Calculated properties

| crystal | symmetry | theory | remark | result |
|---|---|---|---|---|
| Ta2Ru3IrAl2 | P4mm | vdW-DF-cx | doubtful: it includes the strain energy of another functional's geometry | formation energy -0.7 eV per atom |
| Lu2N | R-3m | HSEsol | - | elastic constant C13 36.75 GPa; elastic constant C33 196.0 GPa; elastic constant C44 29.14 GPa; Poisson's ratio (Hill average) 0.285; longitudinal speed of sound in a polycrystal 3.944 km/s; transverse speed of sound in a polycrystal 2.161 km/s |